Simulation summary

| formula | space group | case | theory | result |
|---|---|---|---|---|
| MoRu4Al3 | P4/mmm, tetragonal | neutral antisite Al on the Ru sublattice, supercell of 32 atoms | r²SCAN | mean outward shift of the defect site's first shell of neighbours 0.061 Å; largest shift of a host atom 0.104 Å |
| Sc6IrAg5 | Immm, orthorhombic | neutral antisite Ag on the Sc sublattice (next to 7 Ag, 1 Ir and 6 Sc), supercell of 24 atoms | r²SCAN | mean outward shift of the defect site's first shell of neighbours 0.020 Å; largest shift of a host atom 0.249 Å |
| Hf2Zr2MoC5 | R3m, rhombohedral | neutral Hf vacancy (site 1 of 2), supercell of 30 atoms | r²SCAN | mean outward shift of the defect site's first shell of neighbours 0.132 Å |
| ordered In0.8Ga0.2As | Cm, monoclinic | neutral antisite Ga on the In sublattice (site 1 of 4), supercell of 30 atoms | r²SCAN | mean outward shift of the defect site's first shell of neighbours -0.139 Å; largest shift of a host atom 0.157 Å |
| AgCu19 | P-1, triclinic | neutral Cu vacancy (site 3 of 10), supercell of 40 atoms | r²SCAN | mean outward shift of the defect site's first shell of neighbours -0.028 Å; largest shift of a host atom 0.061 Å |
| Pb6SnS3Se4 | P1, triclinic | neutral antisite S on the Se sublattice (site 1 of 4), supercell of 28 atoms | PBEsol | mean outward shift of the defect site's first shell of neighbours -0.056 Å; largest shift of a host atom 0.087 Å |
| LaAu2Zn2 | I4/mmm | neutral Au vacancy, 25-atom cell | r²SCAN | mean outward shift of the defect site's first shell of neighbours -0.162 Å; largest shift of a host atom 0.211 Å |
| RuCo2Al3 | P4/mmm, tetragonal | neutral Al vacancy (8-fold site), supercell of 24 atoms | r²SCAN | mean outward shift of the defect site's first shell of neighbours -0.031 Å; largest shift of a host atom 0.063 Å |
| CdZn6Te7 | R3m | neutral Zn vacancy (site 5 of 6), 42-atom cell | PBEsol | mean outward shift of the defect site's first shell of neighbours -0.180 Å; largest shift of a host atom 0.218 Å |
| Cs2ZrO3 | Cmcm, orthorhombic | neutral Cs vacancy, supercell of 36 atoms | PBEsol | mean outward shift of the defect site's first shell of neighbours 0.065 Å; largest shift of a host atom 0.504 Å |
| Se2S | P21, monoclinic | neutral antisite S on the Se sublattice (site 1 of 2), supercell of 48 atoms | r2SCAN+D3(BJ) | mean outward shift of the defect site's first shell of neighbours -0.066 Å; largest shift of a host atom 0.091 Å |
| KH3Cu2P2O8F2 | C2/m | neutral H vacancy (1-fold site), 36-atom cell | r²SCAN | mean outward shift of the defect site's first shell of neighbours 0.004 Å; largest shift of a host atom 0.423 Å |
| CaNi2Ga2 | I4/mmm | neutral Ni vacancy, 25-atom cell | r²SCAN | mean outward shift of the defect site's first shell of neighbours 0.016 Å; largest shift of a host atom 0.210 Å |
| RuCo2CuAl4 | R-3m, rhombohedral | neutral Cu vacancy, supercell of 32 atoms | r²SCAN | mean outward shift of the defect site's first shell of neighbours -0.125 Å; largest shift of a host atom 0.138 Å |
| BaRuIn3 | Pm-3m, cubic | neutral Ru vacancy, supercell of 40 atoms | r²SCAN | mean outward shift of the defect site's first shell of neighbours -0.256 Å; largest shift of a host atom 0.256 Å |
| TaPd9Ga2 | P4/mmm, tetragonal | neutral Ta vacancy, supercell of 48 atoms | r²SCAN | mean outward shift of the defect site's first shell of neighbours 0.038 Å; largest shift of a host atom 0.287 Å |